Within DFT-LDA, wurtzite gallium nitride [No. 186] is found to have a frequency of the lowest Γ-point optical mode (negative values denote imaginary frequencies) of 139.0 cm-1, a relative permittivity ε$_r$ (electronic contribution, averaged over directions) of 5.665, a long-wavelength refractive index n$_∞$ averaged over polarisation directions of 2.380 and a linear birefringence (e-ray index minus o-ray index) of 0.036. As measured, GaN (P63mc) has an electronic permittivity of 5.5 and a refractive index of 2.35 (wurtzite, at 1000 nm).
C$_4$VZr$_3$ [No. 221] was studied in PET-OMat-S (machine-learned potential), where its frequency of the lowest Γ-point optical mode (negative values denote imaginary frequencies) equals -56.73 cm-1.
Within r²SCAN, Al$_2$Ga$_2$P$_3$Sb [No. 6] is found to have a frequency of the lowest Γ-point optical mode (negative values denote imaginary frequencies) of 71.13 cm-1.
Within SevenNet-l3i5+D3(BJ) (machine-learned potential), gadolinium oxybromide [No. 129] is found to have a frequency of the lowest Γ-point optical mode (negative values denote imaginary frequencies) of 71.25 cm-1.
Within r²SCAN, O$_8$SnZn$_6$ [No. 225] is found to have a frequency of the lowest Γ-point optical mode (negative values denote imaginary frequencies) of 61.39 cm-1.
Within GGA-PBEsol, Cs2PdBr4 [P4/mmm] is found to have a frequency of the lowest Γ-point optical mode (negative values denote imaginary frequencies) of 51.47 cm-1, a relative permittivity ε$_r$ (electronic contribution, averaged over directions) of 3.003 and a long-wavelength refractive index n$_∞$ averaged over polarisation directions of 1.733.
Within MACE-MPA-0 (machine-learned potential), Al$_2$GaPt$_2$ [No. 156] is found to have a frequency of the lowest Γ-point optical mode (negative values denote imaginary frequencies) of 91.09 cm-1.
CdHgTe$_2$ [No. 156] was studied in PET-OMAD-S (machine-learned potential), where its frequency of the lowest Γ-point optical mode (negative values denote imaginary frequencies) equals 19.25 cm-1.
titanium orthosilicate [No. 3] was studied in rigid-ion Morse (force field), where its frequency of the lowest Γ-point optical mode (negative values denote imaginary frequencies) equals -105.9 cm-1.
CoP$_2$Zr [No. 129] was studied in r²SCAN, where its frequency of the lowest Γ-point optical mode (negative values denote imaginary frequencies) equals 94.23 cm-1.
tetragonal tungsten trioxide [No. 129] (under biaxial strain of -4.5% in the (110) plane, other dimensions fixed) was studied in GGA-PBEsol, where its frequency of the lowest Γ-point optical mode (negative values denote imaginary frequencies) equals -310.1 cm-1.
Within GGA-PBEsol, NaBiS2 [R-3m] is found to have a frequency of the lowest Γ-point optical mode (negative values denote imaginary frequencies) of 92.05 cm-1.
AuFLuP [No. 160] was studied in PET-MAD-S 1.6 (machine-learned potential), where its frequency of the lowest Γ-point optical mode (negative values denote imaginary frequencies) equals 77.80 cm-1.
Within GGA-PBE, a sheet of ZrS2 is found to have a frequency of the lowest Γ-point optical mode (negative values denote imaginary frequencies) of 146.8 cm-1.
Within MACE-MPA-0+D3(BJ) (machine-learned potential), Ga3AlAs4 [P3m1] (-1.5% uniaxial strain along [0001]) is found to have a frequency of the lowest Γ-point optical mode (negative values denote imaginary frequencies) of 49.76 cm-1.
STe$_2$Zr$_3$ [No. 155] (under biaxial strain of +1.6% in the (0001) plane) was studied in PET-OMat-S (machine-learned potential), where its frequency of the lowest Γ-point optical mode (negative values denote imaginary frequencies) equals 105.2 cm-1.